Simulation summary

| Crystal | Space group | System | Functional | Result | expt. |
|---|---|---|---|---|---|
| In2AsP | P-4m2 | - | GGA-PBEsol | a 4.227 Å; c-axis lattice parameter 5.985 Å | - |
| Al4PbBaTe8 | P422 | - | GGA-PBE | a 8.476 Å; c-axis lattice parameter 6.757 Å | - |
| CdI2-type tin diselenide | - | - | PBE+D3(BJ) | a 3.842 Å; c-axis lattice parameter 6.005 Å | a = 3.81, c = 6.14 Å (single crystal) |
| spinel CdIn2O4 | Fd-3m | Ga substituting for Cd, 1 in 4 | GGA-PBE | a 9.280 Å; mean distance between the dopant and its 4 nearest neighbours 1.974 Å; relative change in volume per atom -1.635 % | - |